Q: What does HSE06 on r2SCAN geometries give for a hydroxyl's O at an O vacancy holding two H (charge +2) in indium gallium oxide (amorphous, 1 In per 1 Ga) (remark: such values missed their lab check; a learned potential made the glass; some sites aren't minima in HSE06)?
A: The size of the quadrupole coupling C_Q of ¹⁷O (mean over 8 sites) is 6.18 MHz, the size of the quadrupole coupling C_Q of ¹⁷O (lowest of 8 sites) is 5.17 MHz, the size of the quadrupole coupling C_Q of ¹⁷O (highest of 8 sites) is 7.53 MHz and the scatter (1σ) of the size of the quadrupole coupling C_Q of ¹⁷O (over 8 sites) is 0.91 MHz.